Simulation summary

- [In(C<sub>5</sub>H<sub>7</sub>O<sub>2</sub>)<sub>2</sub>(H<sub>2</sub>O)<sub>2</sub>]+ in water, octahedral, singlet, ligand bound by 4 carbonyl O; ligand, in any protonation state: acetylacetonate: ωB97M-V/SMD//B3LYP-D4 with no outer waters intrinsic atomic orbital charge on In 1.60 e, mean intrinsic atomic orbital charge per acetylacetonate ligand -0.47 e, mean intrinsic atomic orbital charge per water ligand 0.17 e, intrinsic atomic orbital charge on the most positive H 0.440 e